First-principles data

amorphous InGaZnO_x (In/Ga/Zn molar ratio 1/3/2), O atom (bonded to 1 In, 1 Ga and 2 Zn; 2.93 Å from the defect) at interstitial H (charge -1; as a hydroxyl; nearest metals Ga at 2.4 Å, Zn at 2.4 Å, In at 2.7 Å, Ga at 3.0 Å and Ga at 3.0 Å) / HSE06 on r2SCAN geometries (remark: such values missed their lab check; a learned potential made the glass; metals trap two of the electrons, and in HSE06 such forms are almost never as stable as charge +1) / ¹⁷O quadrupolar coupling constant C_Q: 3.88 MHz
amorphous Ga-Zn oxide (Ga:Zn = 1:1), O atom (bonded to 3 Ga; 2.98 Å from the defect) at an O vacancy (charge 0; the missing O was bonded to 2 Ga and 1 Zn; nearest metals Ga at 1.4 Å, Zn at 1.8 Å, Ga at 2.0 Å, Zn at 3.1 Å and Zn at 3.2 Å) / HSE06 on r2SCAN geometries (remark: such values missed their lab check; a learned potential made the glass) / ¹⁷O quadrupolar coupling constant C_Q: 6.17 MHz
amorphous InGaZnO_x (In/Ga/Zn molar ratio 3/1/2), O atom (bonded to 4 In; 2.63 Å from the defect) at an O vacancy (charge 0; the missing O was bonded to 3 In and 1 Ga; nearest metals In at 1.9 Å, In at 2.1 Å, In at 2.3 Å, Ga at 2.9 Å and Zn at 3.3 Å) / r2SCAN (remark: such values missed their lab check; a learned potential made the glass) / ¹⁷O quadrupolar coupling constant C_Q: 4.74 MHz / electric field gradient asymmetry parameter: 0.33
a-In-Zn-O (cation ratio In:Zn = 1:2), O atom (bonded to 2 In and 1 Zn; 3.36 Å from the defect) at interstitial H (charge +1; as a hydroxyl; nearest metals Zn at 2.3 Å, Zn at 2.5 Å, In at 2.7 Å, In at 2.7 Å and In at 2.7 Å) / LAK on r2SCAN geometries (remark: such values missed their lab check; a learned potential made the glass) / ¹⁷O quadrupolar coupling constant C_Q: 2.60 MHz